First-principles data

Crystal  Case  Method  Remark  Result
rs-Al₀.₆₇Sc₀.₃₃N doped with 8.33 cation% Zn and 8.33 anion% O  stress-free, one quasi-random Al28Sc16Zn4N44O4 cell  HSE06 on r²SCAN+rVV10 geometries  not checked against measurements  valence-band maximum relative to that of the wurtzite phase, aligned at the anions 0.77 eV; conduction band minimum relative to that of the wurtzite phase, anion-aligned -0.67 eV
ferroelectric orthorhombic hafnium oxide  tantalum–strontium defect pair (TaHf–SrHf), charge -2, spin 1/2, about C1 symmetry, nucleus: Hf with 7 O at 2.03 to 2.25 Å, 3.37 Å from the atom with the most spin  HSE06 hybrid DFT  hardly checked against measurements for such a metal; the electron may be partly the host's own; the isotropic part lacks core polarization  ¹⁷⁷Hf Fermi contact hyperfine interaction 8.22 MHz; ¹⁷⁷Hf anisotropic hyperfine parameter b (A∥ = a + 2b) -0.29 MHz